{"formula": "AgCu3Ge2S6", "sg": "P1", "xc": "r2SCAN meta-GGA", "average distance from Ag to its 4 nearest neighbors [Å]": 2.502}
{"formula": "Ag3CuSe6Si2", "sg": "P1", "xc": "r2SCAN meta-GGA", "average distance from Ag to its 4 nearest neighbors [Å]": 2.654}
{"formula": "AgCuP2Se2", "sg": "Pmc21", "xc": "r2SCAN meta-GGA", "average distance from Ag to its 4 nearest neighbors [Å]": 2.570}